Simulation summary

At the DD-r²SCANH with spin-orbit coupling level, In3AsTe6 (space group P-1) shows a DD-r²SCANH direct–fundamental gap difference E_g,dir − E_g of 0.12 eV.
According to r²SCAN+DMFT at 600 K with a fixed double counting, paramagnetic, with an assumed rate for phonons, Ga2Fe3Mn3 (space group Pmmm) has a ρ_DMFT(600 K) of 142 micro-ohm cm and a paramagnetic DMFT Seebeck coefficient at 600 K of 0.0 uV/K.
At the r²SCAN+U level, Na2Mg5Si4O14 (space group P-1) shows a bulk modulus of 88 GPa.
According to rev-vdW-DF2, SnIn2Se4 (space group C2/m) has a mean atomic volume of 27.5 A^3/atom.
According to Boltzmann equation in PET-OMat, on a structure that the potential relaxed and DFT didn't, VIn2O5 (space group Pna21) (temperature: 300, grain: 50) has an average fractional linewidth Γ/ω at T = 300 K from the phonon BTE with an ML potential of 3.23 %, a relative coherence contribution to the lattice thermal conductivity at 300 K (BTE, machine-learned potential) of 14.96 %, a relative contribution of four-phonon processes to the scattering of heat-carrying modes at 300 K, from the Boltzmann transport equation with a machine-learned potential of 5.1 % and a MFP below which phonons contribute 50% of κ_lat at 300 K (ML potential, BTE) of 27.7 nm.
At the r2SCAN level, D023-Ga3Zr shows a magnetic moment per atom of 0.00 μB/atom.
At the r2SCAN level, lithium metavanadate (LiVO3) (space group R-3) shows a calculated density of 3.64 g/cm3, a decomposition energy (negative if stable) of 7 meV per atom and an E_coh of 5.48 eV atom⁻¹. Measurements on LiVO3 (monoclinic, C2/c) find a density of 3.0005 g/cm³.
According to HSE06, GaMg2CuS4 (space group I-42m) has a calculated lowest direct bandgap of 2.96 eV and a calculated electronic band gap E_g with SOC included of 2.95 eV.